compound  space group  system  functional  result
CoCuNi2Sn4  #164  -  PBEsol  elastic constant C33 207.4 GPa; elastic constant C44 77.98 GPa; ν_VRH 0.308; longitudinal sound speed in the polycrystalline material 4.709 km/s; polycrystalline transverse sound velocity 2.478 km/s; ΘD (elastic) 320.8 K
B2PSb  I-42d  -  r²SCAN  elastic constant C33 262.0 GPa; elastic constant C44 149.3 GPa; ν_VRH 0.142; calculated Vickers hardness (empirical relation) 19.12 GPa; longitudinal sound speed in the polycrystalline material 7.798 km/s; polycrystalline transverse sound velocity 5.037 km/s
C2Cd2TaTi3  #156  -  r²SCAN  elastic constant C33 225.3 GPa; elastic constant C44 57.04 GPa; ν_VRH 0.252; longitudinal sound speed in the polycrystalline material 5.429 km/s; polycrystalline transverse sound velocity 3.127 km/s; ΘD (elastic) 418.8 K
SrAuAs  P-6m2  -  vdW-DF  elastic constant C33 83.86 GPa; elastic constant C44 17.10 GPa; ν_VRH 0.291; longitudinal sound speed in the polycrystalline material 3.384 km/s; polycrystalline transverse sound velocity 1.837 km/s; ΘD (elastic) 202.9 K
Ti3MoCo2Cu2  P4mm  -  PBEsol  elastic constant C33 231.2 GPa; elastic constant C44 101.9 GPa; ν_VRH 0.326; longitudinal sound speed in the polycrystalline material 6.040 km/s; polycrystalline transverse sound velocity 3.070 km/s; ΘD (elastic) 433.9 K
Al3BaMg  #119  -  HSE06  elastic constant C33 91.50 GPa; elastic constant C44 49.05 GPa; ν_VRH 0.186; longitudinal sound speed in the polycrystalline material 5.517 km/s; polycrystalline transverse sound velocity 3.426 km/s; ΘD (elastic) 384.2 K
AlS3Y4  #139  -  HSE06  elastic constant C33 192.6 GPa; elastic constant C44 36.67 GPa; ν_VRH 0.231; longitudinal sound speed in the polycrystalline material 5.815 km/s; polycrystalline transverse sound velocity 3.439 km/s; ΘD (elastic) 401.5 K
Hf6RhRu  #139  -  HSE06  elastic constant C33 180.2 GPa; elastic constant C44 79.67 GPa; ν_VRH 0.282; longitudinal sound speed in the polycrystalline material 4.123 km/s; polycrystalline transverse sound velocity 2.272 km/s; ΘD (elastic) 279.1 K
ZrCo3Al2  P4/mmm  -  r²SCAN  elastic constant C33 307.9 GPa; elastic constant C44 88.23 GPa; ν_VRH 0.274; longitudinal sound speed in the polycrystalline material 6.642 km/s; polycrystalline transverse sound velocity 3.705 km/s; ΘD (elastic) 525.6 K
AsBaRb  #189  -  PBEsol  elastic constant C33 45.43 GPa; elastic constant C44 9.59 GPa; ν_VRH 0.358; longitudinal sound speed in the polycrystalline material 2.780 km/s; polycrystalline transverse sound velocity 1.308 km/s; ΘD (elastic) 132.6 K
Ga2InLa6  #189  -  PBEsol  elastic constant C33 61.68 GPa; elastic constant C44 22.80 GPa; ν_VRH 0.344; longitudinal sound speed in the polycrystalline material 3.195 km/s; polycrystalline transverse sound velocity 1.558 km/s; ΘD (elastic) 168.2 K
Bi3CoLa2Rh4  #115  -  r²SCAN  elastic constant C33 155.8 GPa; elastic constant C44 31.92 GPa; largest single-site spin moment (m_max) 2.134 μ_B; ν_VRH 0.389; longitudinal sound speed in the polycrystalline material 3.763 km/s; polycrystalline transverse sound velocity 1.606 km/s
C3Hf2OTi2  #166  at 15 GPa  r²SCAN  elastic constant C33 495.7 GPa; elastic constant C44 193.4 GPa; ν_VRH 0.236; longitudinal sound speed in the polycrystalline material 7.460 km/s; polycrystalline transverse sound velocity 4.387 km/s; ΘD (elastic) 657.7 K
BaBiO6P  #149  -  PBEsol  elastic constant C33 121.0 GPa; elastic constant C44 35.45 GPa; ν_VRH 0.320; longitudinal sound speed in the polycrystalline material 5.082 km/s; polycrystalline transverse sound velocity 2.615 km/s; ΘD (elastic) 357.3 K
Rh3Mg2In  P4/mmm  -  PBEsol  elastic constant C33 215.0 GPa; elastic constant C44 87.15 GPa; ν_VRH 0.280; longitudinal sound speed in the polycrystalline material 5.261 km/s; polycrystalline transverse sound velocity 2.909 km/s; ΘD (elastic) 389.8 K
Co2Cu2MoZr3  #99  on the lattice of Ti3MoCo2Cu2  r²SCAN  elastic constant C33 329.2 GPa; elastic constant C44 101.6 GPa; ν_VRH 0.382; longitudinal sound speed in the polycrystalline material 6.222 km/s; polycrystalline transverse sound velocity 2.720 km/s; ΘD (elastic) 385.0 K
TiNi6Pb  P4/mmm  -  r²SCAN  elastic constant C33 253.1 GPa; elastic constant C44 99.69 GPa; ν_VRH 0.305; longitudinal sound speed in the polycrystalline material 5.370 km/s; polycrystalline transverse sound velocity 2.845 km/s; ΘD (elastic) 409.5 K
Na3Se4Ta  #121  -  GAM  elastic constant C33 23.16 GPa; elastic constant C44 6.12 GPa; ν_VRH 0.372; longitudinal sound speed in the polycrystalline material 2.704 km/s; polycrystalline transverse sound velocity 1.221 km/s; ΘD (elastic) 126.8 K
In3AlP2As2  P3m1  -  PBEsol  elastic constant C33 129.8 GPa; elastic constant C44 25.24 GPa; ν_VRH 0.294; calculated Vickers hardness (empirical relation) 4.653 GPa; longitudinal sound speed in the polycrystalline material 4.707 km/s; polycrystalline transverse sound velocity 2.542 km/s
BiHInK  #156  -  LDA  elastic constant C33 21.22 GPa; elastic constant C44 14.72 GPa; ν_VRH 0.244; longitudinal sound speed in the polycrystalline material 2.768 km/s; polycrystalline transverse sound velocity 1.611 km/s; ΘD (elastic) 178.0 K
Au2GaRuSc4  #166  -  r²SCAN  elastic constant C33 193.2 GPa; elastic constant C44 35.32 GPa; ν_VRH 0.346; longitudinal sound speed in the polycrystalline material 4.470 km/s; polycrystalline transverse sound velocity 2.167 km/s; ΘD (elastic) 274.3 K
2H-SSeW  #186  -  r2SCAN+rVV10  elastic constant C33 52.64 GPa; elastic constant C44 15.93 GPa; ν_VRH 0.200
Sc2FeIn4Sn2  I4/mmm  -  PBEsol  elastic constant C33 139.8 GPa; elastic constant C44 4.77 GPa; ν_VRH 0.391
InNb8  #139  -  PBEsol  elastic constant C33 253.7 GPa; elastic constant C44 54.15 GPa; ν_VRH 0.385; longitudinal sound speed in the polycrystalline material 5.074 km/s; polycrystalline transverse sound velocity 2.192 km/s; ΘD (elastic) 281.6 K